r2SCAN+rVV10 predicts that NbW<sub>4</sub>Mo<sub>5</sub> intermetallic (P4/mmm) (remark: doubtful) has an electronic density of states near the Fermi level (within about 0.2 eV) of 0.579 states/eV per atom.